Simulation summary

Crystal	Space group	Case	Functional	Remark	Result
gas-phase C₂H₄⁺ formation via e⁻ + SnCl₂(C₂H₄) → SnCl₂ + C₂H₄⁺ + 2e⁻	-	-	B2GP-PLYP-D3(BJ)//ωB97X-D3(BJ)	not checked against measurements	Eth (thermochemical, 0 K) 10.65 eV
hydroxylated monoclinic HfO2(-111), with 2.3 terminal OH and 2.3 bridging OH per nm²	-	N atom (bonded to 2 C and Hf; accepting an H bond from O) of intact adsorbed Hf(NEtMe)4, coverage 0.76 per nm²	r2SCAN ΔSCF on r2SCAN+rVV10 geometries	its lab check passed, but had no case like this	N 1s core ionization energy (relative to the vacuum level of the surface with no adsorbate, calibrated using one experimental peak) 402.58 eV
non-crystalline SiBCN with 8 atom % H (represented by Si₂₈B₂₄N₅₄C₈H₁₀)	-	reaction Si-N + H2O → Si-OH + H-N of one molecule with one Si-N bond, at one representative 1.72 Å Si–N bond, attacked Si coordinated by 3 N and 1 C, leaving N by 1 B and 2 Si at 108° and 117° to that bond	r2SCAN+rVV10	this method missed its lab check on reaction energies; the glass is a bond-switching model; other bonds change too; this glass's gap and easiest reactions may be those of defects; the attacked bond doesn't fully break	energy change on reaction, starting from the free gas and the gas-free glass (negative when favoured) 0.62 eV
melt-quenched amorphous InGaZnO₄ (quench rate 3 K/ps)	-	O atom (bonded to 2 In and 1 Zn; 2.70 Å from the defect) at an O vacancy holding one H (charge +1; as H on metal; the missing O was bonded to 1 In, 1 Ga and 2 Zn; nearest metals Zn at 1.8 Å, In at 2.2 Å, Zn at 2.3 Å, Zn at 3.0 Å and Ga at 3.1 Å)	HSE06 on r2SCAN geometries	such values missed their lab check; a learned potential made the glass	¹⁷O quadrupolar coupling constant C_Q 5.61 MHz
single gas-phase pair of neutral Al atoms	-	lowest electronic state found, relative to the separated-atom limit	scalar-relativistic PBE0	not checked against measurements	interaction energy at a separation of 1.4 Å 12.66 eV; interaction energy at a separation of 1.5 Å 8.775 eV; interaction energy at a separation of 1.6 Å 5.785 eV; interaction energy at a separation of 1.8 Å 1.839 eV; interaction energy at a separation of 2 Å -0.226 eV; interaction energy at a separation of 2.2 Å -1.163 eV
diamond cubic silicon	Fd3̄m	V(Si)-V(Si) complex, charge +1, spin 1/2, about C2h symmetry, nucleus: Si with 4 Si at 2.35 to 2.37 Å, 3.8 Å from the atom with the most spin, mean of 2 alike	HSE06	the ground state is unsure; not the lowest state that a search found	net spin within the atom's Voronoi cell 0.022 electrons; atomic s spin population ρs (PAW sphere) 0.002 electrons; local p-channel spin population (PAW-sphere projection) 0.007 electrons
aqueous cleavage of the Sn-O bond of Sn(OH)3-OIn(OH)2(H2O) (a cluster model of an oxide of In, Ga, Zn or Sn, such as IGZO or ITO) by HF2⁻	-	3 additional explicit H₂O, etchant at 1 mol L⁻¹, path starting with binding of the new group at the metal center	ωB97M-V/SMD//B3LYP-D4	this method missed its lab check; includes the metal's uptake of water; the metal may hold too few waters; forms with a further bridge, which can be much lower, were left out	relative free energy of the product complex (PC) at 25 °C, with the sum of the isolated reactants set to zero -100.7 kJ mol⁻¹
β-silicon nitride	-	vacancy on the N sublattice, N(2c) site on the C3 axis, defect charge +1	HSE06 (partly with r2SCAN force constants) + T-matrix	not checked against measurements; the defect's scattering is probably a little low; a weak resonance can come from the cell's size; this method makes the pure crystal's conductivity far too high; a lower structure may have been missed; this charge state may not be the stable one	phonon frequency at the scattering resonance 4.4 THz